1. PtAs (space group P-3m1, trigonal), V$_\text{As}^{0}$ defect, supercell of 36 atoms, under arsenic-rich conditions: r2SCAN defect formation enthalpy ΔH$_{f}$ 2.89 eV
2. In$_{2}$Ga$_{3}$AsSb$_{4}$ (space group Imm2, orthorhombic), (010) surface plane, 4.4 Å thick: HISS theoretical band gap 1.28 eV
3. Ti$_{4}$AlC$_{2}$S (space group P-6m2, hexagonal), V$_\text{Ti}^{0}$ defect (site 1 of 2), relative to the pure elements, supercell of 32 atoms: HSE06 (remark: doubtful: it includes the strain energy of another functional's geometry) defect formation enthalpy ΔH$_{f}$ 5.01 eV
4. BaSrF2 (space group R-3m): HSE06 (remark: doubtful: it includes the strain energy of another functional's geometry) enthalpy of formation -2.98 eV/atom